[optB86b-vdW] Ti2CSn MAX phase (space group P63/mmc), In substituting for Sn, under +1.6% of biaxial strain in the (0001) plane (on the ordered crystal's own axes), 1 in 8: density of electronic states g(E) within roughly 0.4 eV on either side of the Fermi level = 0.479 states/eV per atom